Computed values

crystal & system & method & remark & core-level O 1s binding-energy shift (relative to its element's mean in the defect-free film) [eV] \\
\hline
a-InGaZnO$_{4}$ (cooling rate 270 K/ps) & O atom (neighbours Ga at 1.84 Å (which has 4 O), Zn at 2.01 Å (4 O), Zn at 2.08 Å (4 O), Zn at 2.10 Å (4 O); 2.9 Å from the defect) at interstitial H (charge -1; as H on metal; nearest metals Zn at 1.6 Å, In at 1.9 Å, Zn at 2.9 Å, In at 3.1 Å and Ga at 3.2 Å) & HSE06 ΔSCF on r²SCAN geometries & not checked against measurements; a learned potential made the glass; usually not the lowest form at this charge; without the cell's charged background, about 0.2 eV higher per unit of positive charge & 0.29 \\